Computed values

r2SCAN+rVV10 run on KSrInAs2 [C2/m] finished: occupied As 4s band centre relative to the VBM = -9.95 eV, number of 4p electrons per arsenic atom in filled states = 4.3, occupied As 4p band centre relative to the VBM = -1.63 eV
r2SCAN+rVV10 run on CsBiIn2I6 [R3] finished: occupied In 5s band centre relative to the VBM = -3.31 eV, number of 5p electrons per indium atom in filled states = 1.1, number of 5p electrons per iodine atom in filled states = 5.3, occupied I 5p band centre relative to the VBM = -2.55 eV
r2SCAN+rVV10 run on Ag5NpCl12 [P-1] finished: occupied Cl 3p band centre relative to the VBM = -2.72 eV
r2SCAN+rVV10 run on MnSn2SbSe5 [Cmc2_1] finished: occupied Sb 5s band centre relative to the VBM = -8.56 eV, number of 5p electrons per antimony atom in filled states = 2.5, number of 4p electrons per selenium atom in filled states = 4.5, occupied Se 4p band centre relative to the VBM = -2.86 eV
r2SCAN+rVV10 run on RbAcSnS3 [P2_1/m] finished: occupied Sn 5s band centre relative to the VBM = -5.77 eV, number of 5p electrons per tin atom in filled states = 1.9, number of 3p electrons per sulfur atom in filled states = 4.7, occupied S 3p band centre relative to the VBM = -2.10 eV
r2SCAN+rVV10 run on Rb3NaCe2S6 [C2/m] finished: occupied S 3p band centre relative to the VBM = -0.90 eV
r2SCAN+rVV10 run on Cs2TlAsCl6 [P2_1/c] finished: occupied As 4s band centre relative to the VBM = -10.44 eV, number of 4p electrons per arsenic atom in filled states = 2.2, number of 3p electrons per chlorine atom in filled states = 5.5, occupied Cl 3p band centre relative to the VBM = -3.41 eV
r2SCAN+rVV10 run on Hg2GeI6 [C2/m] finished: occupied I 5p band centre relative to the VBM = -1.77 eV
r2SCAN+rVV10 run on In2PoSe2 [I4_1md] finished: occupied Se 4p band centre relative to the VBM = -2.42 eV
r2SCAN+rVV10 run on BiIrCl6 [C2] finished: occupied Cl 3p band centre relative to the VBM = -3.40 eV
r2SCAN+rVV10 run on BaGa2I6 [R3] finished: occupied I 5p band centre relative to the VBM = -1.58 eV
r2SCAN+rVV10 run on Cs2LiCmCl6 [Fm-3m] finished: occupied Cl 3p band centre relative to the VBM = -1.51 eV
r²SCAN run on YCuZnAs2 [P3m1] finished: occupied As 4s band centre relative to the VBM = -11.95 eV, number of 4p electrons per arsenic atom in filled states = 4.3, occupied As 4p band centre relative to the VBM = -3.74 eV
r2SCAN+rVV10 run on Cs2NaCmCl6 [Fm-3m] finished: occupied Cl 3p band centre relative to the VBM = -1.49 eV
r2SCAN+U run on Rb2KCeCl6 [P2_1/c] finished: occupied Ce 4f band centre relative to the VBM = -0.24 eV, number of 3p electrons per chlorine atom in filled states = 5.6, occupied Cl 3p band centre relative to the VBM = -2.92 eV
r2SCAN+rVV10 run on RbHgScCl6 [P-31c] finished: occupied Cl 3p band centre relative to the VBM = -1.52 eV
r2SCAN+rVV10 run on RbMgInBr4 [P21/m] finished: occupied Br 4p band centre relative to the VBM = -2.04 eV
r2SCAN+U+rVV10 run on TlCaTiCl6 [C2/c] finished: occupied Cl 3p band centre relative to the VBM = -3.05 eV
r2SCAN+rVV10 run on RbEu2I5 [P2_1/c] finished: occupied I 5p band centre relative to the VBM = -3.76 eV
r2SCAN+rVV10 run on Tl2AgSbBr6 [P2_1/c] finished: occupied Sb 5s band centre relative to the VBM = -8.19 eV, number of 5p electrons per antimony atom in filled states = 2.1, number of 4p electrons per bromine atom in filled states = 5.4, occupied Br 4p band centre relative to the VBM = -2.64 eV
r2SCAN+rVV10 run on Ba2FePaS5 [Cmc21] finished: occupied Pa 5f band centre relative to the VBM = -1.87 eV, number of 3p electrons per sulfur atom in filled states = 4.9, occupied S 3p band centre relative to the VBM = -3.22 eV
r²SCAN run on MnUSe3 [Cmcm] finished: occupied Se 4p band centre relative to the VBM = -2.91 eV
r²SCAN run on Rb2Pd3US6 [Fmmm] finished: occupied U 5f band centre relative to the VBM = -0.93 eV, number of 3p electrons per sulfur atom in filled states = 4.6, occupied S 3p band centre relative to the VBM = -3.29 eV
r2SCAN+rVV10 run on KBiCuCl5 [C2/c] finished: occupied Cu 3d band centre relative to the VBM = -0.54 eV, number of 3p electrons per chlorine atom in filled states = 5.5, occupied Cl 3p band centre relative to the VBM = -3.79 eV